S substituting for Cu at the (211) twin boundary in θ-CuAl2, solute coverage 1.36 atoms/nm² by DFT (PBEsol) (remark: not checked against measurements; may include another fault beside the boundary) => ΔE<sub>seg</sub>, most stable site, referenced to the like site in bulk CuAl<sub>2</sub> (negative for binding) -0.58 eV